DFT results

r2SCAN+rVV10 gives a neutral Pb antisite on the I site (next to 1 Mn and 2 Pb) in PbMn2I6 in C2/m, No. 12 (36-atom cell) a net magnetic moment of the simulation cell (spin only) of 39 μ_B and a largest on-site spin moment of 4.645 μ_B.

HSE predicts that a (110)-oriented film of Sr4ZnIn (about 8 Å thick, with Ga for the outermost In) has a theoretical energy band gap of 0.00 eV.

LDA predicts that an atomically thin sheet of Ge2Si3C5 in Imm2, No. 44 (2 layers) (remark: doubtful) has a cleavage energy E_cl of 0.32 J/m^2.

HSE06+D3(BJ) predicts that an atomically thin sheet of VTe5 in Cmcm, No. 63 (2 layers) (remark: doubtful) has a degree of spin polarisation around E_F of 54.60 %.